Computed values

crystal  case  theory  n-type Seebeck coefficient S at 10¹⁸ cm⁻³ and 300 K (DOS-proportional scattering) [μV/K]  Seebeck coefficient at 300 K and a hole concentration of 10¹⁸ cm⁻³ with a scattering rate proportional to the density of states [μV/K]
cubic inverse perovskite Ca₃GeO  temperature: 300, doping: 18  scattering in proportion to the density of states in r2SCAN with spin-orbit coupling  -244  209